DFT results

rev-vdW-DF2 run on the reaction CH3C(O)CHCCH2* → CH3C(O)CHCCH* + H* on Mo(321) (remark: this method missed its lab check) finished: activation barrier from the adsorbed reactant = 0.42 eV, energy of the transition state relative to the gas-phase reactant = -4.24 eV
rev-vdW-DF2 run on HCOO(ads) → HCO(ads) + O(ads) on the Ru(10-15) surface (remark: this method missed its lab check; a much lower path may exist) finished: activation barrier from the adsorbed reactant = 1.16 eV
r2SCAN+rVV10//rev-vdW-DF2 run on dissociation step Mo(HCl)(NH2)Cl3(ad) → Mo(NH2)Cl3(ad) + HCl(ad) on β-Mo2N(001) with mixed Mo/N termination (remark: the same calculation in rev-vdW-DF2 missed its lab check; may include the slab's own magnetism) finished: activation barrier from the adsorbed reactant = 0.25 eV
r2SCAN+rVV10//rev-vdW-DF2 run on dissociation of adsorbed CH2CCH into adsorbed CH2C and adsorbed CH on the Ru/Si-terminated (110) surface of CsCl-type RuSi (remark: the same calculation in rev-vdW-DF2 missed its lab check) finished: activation barrier from the adsorbed reactant = 0.92 eV
RPBE//rev-vdW-DF2 run on Al(C2H5)3Cl* → Al(C2H5)3* + Cl* on Al/Ir-terminated IrAl(110) (remark: a bond is so stretched that an adsorbate may be little more than its pieces) finished: activation barrier from the adsorbed reactant = 0.24 eV
rev-vdW-DF2 run on decomposition step of surface-bound cyclic C(CHCH)CHCHCHCH to cyclic C(CHCH)CCHCHCH plus adsorbed H on Rh(211) (remark: this method missed its lab check) finished: activation barrier from the adsorbed reactant = 0.56 eV
r2SCAN+rVV10//rev-vdW-DF2 run on cleavage of iodine from surface-bound SiICH3, with SiCH3 and I both staying adsorbed, on tetragonal WSi2(112) terminated by silicon (remark: the same calculation in rev-vdW-DF2 missed its lab check; the saddle is mainly another motion than the bond's breaking) finished: activation barrier from the adsorbed reactant = 0.18 eV
optB88-vdW//rev-vdW-DF2 run on reaction Ti(CH3CH(CH3)O)(NH)* → Ti(CH3CH(CH3)O)N* + H* on N/Ti-terminated TiN(100) (remark: the same calculation in rev-vdW-DF2 missed its lab check; the barrier may be too low, as DFT didn't follow the whole path) finished: activation barrier from the adsorbed reactant = 0.99 eV
optB88-vdW//rev-vdW-DF2 run on the reaction COH* → OH* + C* on Si-terminated hexagonal MoSi2(10-11) (remark: the same calculation in rev-vdW-DF2 missed its lab check) finished: activation barrier from the adsorbed reactant = 0.69 eV
optB88-vdW//rev-vdW-DF2 run on CHNH2(ads) → NH2(ads) + CH(ads) on F-covered Ir(111), initial F coverage 9.7 atoms nm⁻², 1.03 nm² cell (remark: the same calculation in rev-vdW-DF2 missed its lab check on clean surfaces' barriers) finished: activation barrier from the adsorbed reactant = 1.40 eV, reverse activation barrier from the separately adsorbed products = 1.02 eV, energy of the transition state less that on the clean surface, both relative to the gas = -0.75 eV
rev-vdW-DF2 run on Co(CH2CCH2)(CO)3* → Co(CH2CCH2)(CO)2* + CO* on Co(0001) (remark: this method missed its lab check) finished: activation barrier from the adsorbed reactant = 0.15 eV
r2SCAN+rVV10//rev-vdW-DF2 run on B–N bond cleavage in adsorbed BN, leaving B* and N*, on NiSi(111) with mixed Ni/Si termination (remark: the same calculation in rev-vdW-DF2 missed its lab check; the barrier may be far too high, as the path may not begin at the reactant's lowest pose) finished: activation barrier from the adsorbed reactant = 1.65 eV
r2SCAN+rVV10//rev-vdW-DF2 run on dissociation of adsorbed Al(CH3CH(CH3)O)Cl into Al(CH3CH(CH3)O)* and Cl* on Al-terminated γ-TiAl(110) (remark: the same calculation in rev-vdW-DF2 missed its lab check; the slab's lower magnetic state isn't used) finished: activation barrier from the adsorbed reactant = 0.94 eV
optB88-vdW//rev-vdW-DF2 run on decomposition of adsorbed cyclic CH(O)CHCHCHCH to adsorbed cyclopentadienyl and adsorbed atomic oxygen on the (110) surface of tungsten (remark: the same calculation in rev-vdW-DF2 missed its lab check) finished: activation barrier from the adsorbed reactant = 0.22 eV
rev-vdW-DF2 run on reaction Ti(Cp)* → Ti(cyclo[CCHCHCHCH])* + H* on Si-terminated C54-TiSi2(111) (remark: this method missed its lab check; the barrier may be too low, as DFT didn't follow the whole path) finished: activation barrier from the adsorbed reactant = 1.84 eV
r2SCAN+rVV10//rev-vdW-DF2 run on IrH(PF3)3* decomposition to IrH(PF3)2* + PF3* on an Si-terminated IrSi(011) slab with axes labelled so that b < a < c (remark: the same calculation in rev-vdW-DF2 missed its lab check) finished: activation barrier from the adsorbed reactant = 1.08 eV
RPBE//rev-vdW-DF2 run on cyclo[C(CH2CH3)CH2CH2CH2CH2]* to cyclo[C(CH2CH3)CH2CH2CH2CH]* + H* over Ni-terminated δ-Ni2Si(100) (axes b < a < c) finished: activation barrier from the adsorbed reactant = 0.05 eV
rev-vdW-DF2 run on the reaction CH2CH* → C2H2* + H* on Sc/Si-terminated ScSi(010) (axes c < a < b) (remark: this method missed its lab check) finished: activation barrier from the adsorbed reactant = 1.08 eV
RPBE//rev-vdW-DF2 run on reaction Al(acac)* → Al* + acac* on Al-terminated θ-CuAl2(001) precovered with 10.9 O per nm², 1.46 nm² cell, acac: acetylacetonate (remark: the surface itself rearranges; the layer rearranges into a lower form than its reference; the layer has a lower arrangement that the search missed; the saddle has no imaginary mode on a rigid slab; counts from the reactant's rearranged layer; the top may be too high, as its layer is in a higher form than the reactant's; may include a further rebuilding of the surface; the barrier may be too low, as DFT didn't follow the whole path) finished: activation barrier from the adsorbed reactant = 2.67 eV
optB88-vdW//rev-vdW-DF2 run on SiN(C(CH3)(NCH3))(CH3)* + H* formation from SiHN(C(CH3)(NCH3))(CH3)* on (100)-oriented, Co/Si-terminated CoSi (remark: the same calculation in rev-vdW-DF2 missed its lab check) finished: activation barrier from the adsorbed reactant = 0.29 eV
r2SCAN+rVV10//rev-vdW-DF2 run on AlCl2F* → AlClF* + Cl* on Al/Ni-terminated NiAl(110) (remark: the same calculation in rev-vdW-DF2 missed its lab check) finished: activation barrier from the adsorbed reactant = 0.39 eV, energy of the transition state relative to the gas-phase reactant = -1.61 eV
RPBE//rev-vdW-DF2 run on surface reaction SiCl2F* → SiCl2* + F* on the Si-terminated PtSi(011) surface (axes b < a < c) finished: activation barrier from the adsorbed reactant = 0.93 eV
RPBE//rev-vdW-DF2 run on surface decomposition of AlH(CH3)2F* to Al(CH3)2F* + H* on the Al termination of RuAl(100) (remark: only an estimate, as no saddle converged) finished: activation barrier from the adsorbed reactant = 0.62 eV
r2SCAN+rVV10//rev-vdW-DF2 run on AlFI* → AlI* + F* on Al/Rh-terminated RhAl(110) (remark: the same calculation in rev-vdW-DF2 missed its lab check; a pose with a barely broken bond is lower) finished: activation barrier from the adsorbed reactant = 1.10 eV
RPBE//rev-vdW-DF2 run on surface decomposition of AlHCl* to AlCl* + H* on the Al termination of Al3Ta(110) (remark: the top lies below the separated reactants or products) finished: activation barrier from the adsorbed reactant = 0.59 eV
rev-vdW-DF2 run on surface reaction CCHCHCHC_ads → CHCHC_ads + CHC_ads on TaSi2(10-12), Si termination (remark: this method missed its lab check; the surface itself rearranges) finished: activation barrier from the adsorbed reactant = 0.86 eV